* ordered Ba0.5Ca0.5S [R-3m]: r2SCAN E_form -2.4 eV atom⁻¹
* Br6Cs2Po [P-3m1]: r2SCAN+rVV10 E_form -1.3 eV atom⁻¹
* InO4Rb2Sc [P2/m]: HSE06 E_form -2.1 eV atom⁻¹
* β-C2CdO4: r2SCAN+D4 E_form -1.3 eV atom⁻¹
* half-Heusler BiCuMg [F-43m]: r2SCAN+rVV10 E_form -0.1 eV atom⁻¹
* Al6Ga4Sn [Immm]: r2SCAN E_form 0.1 eV atom⁻¹
* ThHS [P4/nmm]: PBEsol E_form -1.4 eV atom⁻¹
* F6HRbSi [P1]: r2SCAN E_form -3.0 eV atom⁻¹
* GaSe2Tl [I4/mcm]: r2SCAN+rVV10 E_form -0.7 eV atom⁻¹
* antiperovskite AlCY3: r2SCAN+rVV10 E_form -0.5 eV atom⁻¹
* Br2NbO [C2/m]: r2SCAN+D4 E_form -1.8 eV atom⁻¹
* AgBiP2Se6 [P312]: HSE06 E_form -0.2 eV atom⁻¹